Computed values

* Ni3ZnB (Pmma): r²SCAN real permittivity ε′ at 633 nm -4.1, optical dielectric constant (imaginary part, 633 nm) 20
* As1 C1 Nb1 Ti1 (P6<sub>3</sub>mc, #186): r²SCAN real permittivity ε′ at 633 nm 2.5, optical dielectric constant (imaginary part, 633 nm) 19
* LaNi2BiAs (P4/nmm): r²SCAN real permittivity ε′ at 633 nm 1.6, optical dielectric constant (imaginary part, 633 nm) 17
* Ca2 Ga1 Rh3 Si4 (P-4m2, #115): r²SCAN real permittivity ε′ at 633 nm -8.7, optical dielectric constant (imaginary part, 633 nm) 11
* Pd5SbSe (P4/mmm): r²SCAN real permittivity ε′ at 633 nm -4.3, optical dielectric constant (imaginary part, 633 nm) 15
* Pd1 Se2 Te2 (C2/m, #12): r2SCAN+rVV10 real permittivity ε′ at 633 nm -3.8, optical dielectric constant (imaginary part, 633 nm) 15
* Au1 B1 Pd3 Y1 (P6/mmm, #191): r²SCAN real permittivity ε′ at 633 nm -9.5, optical dielectric constant (imaginary part, 633 nm) 15
* In1 Ir2 La3 Mg3 (P-62m, #189): r²SCAN real permittivity ε′ at 633 nm -3.9, optical dielectric constant (imaginary part, 633 nm) 21
* Bi1 Ge3 La2 Pt4 (P-4m2, #115): r²SCAN real permittivity ε′ at 633 nm -2.7, optical dielectric constant (imaginary part, 633 nm) 13
* Ge1 Ni3 P1 (Cm, #8): r²SCAN real permittivity ε′ at 633 nm -3.1, optical dielectric constant (imaginary part, 633 nm) 20
* Al3 Te4 (R-3m, #166): r2SCAN+rVV10 real permittivity ε′ at 633 nm 9.5, optical dielectric constant (imaginary part, 633 nm) 3.9
* Au3 Pt1 Sr2 Zn4 (P-4m2, #115): r²SCAN real permittivity ε′ at 633 nm -14, optical dielectric constant (imaginary part, 633 nm) 16
* Pt5Sn (C2/m): r²SCAN real permittivity ε′ at 633 nm -10, optical dielectric constant (imaginary part, 633 nm) 24
* As4 Mg1 Zr3 (Cmmm, #65): r²SCAN real permittivity ε′ at 633 nm 2.7, optical dielectric constant (imaginary part, 633 nm) 16
* SrPd3AuIn (P-6m2): r²SCAN real permittivity ε′ at 633 nm -5.2, optical dielectric constant (imaginary part, 633 nm) 16
* SrMg2Zn2 (C2/m): r²SCAN real permittivity ε′ at 633 nm -7.9, optical dielectric constant (imaginary part, 633 nm) 13
* Fe4 Sn1 Zr1 (F-43m, #216): r²SCAN real permittivity ε′ at 633 nm -3.0, optical dielectric constant (imaginary part, 633 nm) 32
* Cl8 H2 Hf1 Tl1 (C2/m, #12): r2SCAN+rVV10 real permittivity ε′ at 633 nm 3.3, optical dielectric constant (imaginary part, 633 nm) 0.44
* Lu3Ni6Si2 (Im-3m): r²SCAN real permittivity ε′ at 633 nm -13, optical dielectric constant (imaginary part, 633 nm) 31
* Ir5PtAl6 (Cmmm): r²SCAN real permittivity ε′ at 633 nm -2.0, optical dielectric constant (imaginary part, 633 nm) 12
* Ge1 Hf1 Mo1 (Pnma, #62): r²SCAN real permittivity ε′ at 633 nm 9.1, optical dielectric constant (imaginary part, 633 nm) 22
* Ga1 Sc1 Zn11 (C2/m, #12): r²SCAN real permittivity ε′ at 633 nm -0.07, optical dielectric constant (imaginary part, 633 nm) 46
* Rh9 V2 Zn1 (P4/mmm, #123): r²SCAN real permittivity ε′ at 633 nm -25, optical dielectric constant (imaginary part, 633 nm) 58
* C3 Ni5 Y2 (P4/mbm, #127): r²SCAN real permittivity ε′ at 633 nm -3.0, optical dielectric constant (imaginary part, 633 nm) 14
* Au1 Pt2 Zr1 (I4/mmm, #139): r²SCAN real permittivity ε′ at 633 nm 12, optical dielectric constant (imaginary part, 633 nm) 24
* C3 Hf8 N3 P2 (P-3m1, #164): r²SCAN real permittivity ε′ at 633 nm -9.9, optical dielectric constant (imaginary part, 633 nm) 23
* NbCuSi2 (P4/nmm): r²SCAN real permittivity ε′ at 633 nm 19, optical dielectric constant (imaginary part, 633 nm) 27
* Cu2 Ir1 Y2 (C2/c, #15): r²SCAN real permittivity ε′ at 633 nm 0.61, optical dielectric constant (imaginary part, 633 nm) 18
* Al3 Au1 Hf3 Ir2 (P-62m, #189): r²SCAN real permittivity ε′ at 633 nm 2.5, optical dielectric constant (imaginary part, 633 nm) 28
* Co4ZnAl5 (P4/mmm): r²SCAN real permittivity ε′ at 633 nm 1.2, optical dielectric constant (imaginary part, 633 nm) 19
* Bi2 Pd2 Sr1 (C2/m, #12): r2SCAN+rVV10 real permittivity ε′ at 633 nm -0.51, optical dielectric constant (imaginary part, 633 nm) 15
* BaMg2Ge2 (P4/nmm): r²SCAN real permittivity ε′ at 633 nm 10, optical dielectric constant (imaginary part, 633 nm) 9.7